Calculated properties

PBEsol predicts that Ni3Co2(110) in I4/mmm, #139 (3.4 Å thick) has a work function of 4.96 eV. r2SCAN predicts that Ir3Cr(0001) in P6_3/mmc, #194 (4.3 Å thick) has a work function of 4.95 eV. r2SCAN predicts that the (11-20) surface of Hf2TaC2N in P3m1 (4.8 Å film) has a work function of 3.67 eV. r2SCAN gives ZnNiTi4(101) in P4/mmm, #123 (11.4 Å thick) a work function of 3.15 eV. MS1 gives Ni2Nb(001) in I4/mmm, #139 (3.9 Å thick) a work function of 4.86 eV. MS0 predicts that Cu2CoZr(100) in I4/mmm, #139 (5.4 Å thick) (remark: doubtful) has a work function of 4.10 eV. r2SCAN predicts that InAu3Sc4(11-20) in R-3m, #166 (4.8 Å thick) has a work function of 3.88 eV. BEEF-vdW gives a (11-20) thin film of Sn2MgAs2 (~8 Å thick, indexed on the ordered crystal's axes, outermost Sn replaced by Zn) a work function of 4.89 eV. PBEsol gives Al4CoSc2Ge2(100) in I4/mmm, #139 (8.0 Å thick) a work function of 4.24 eV. PBEsol predicts that the point defect Li_{Pt} in a sheet of PtTeSe4 (25% Li substitution) has a work function of 5.35 eV. mBEEF predicts that the (110) surface of MgNi2Al in P4/mmm (4.1 Å film) has a work function of 4.26 eV. r2SCAN+SOC gives GaIrY(001) in Pnma, #62 (3.8 Å thick) a work function of 2.72 eV.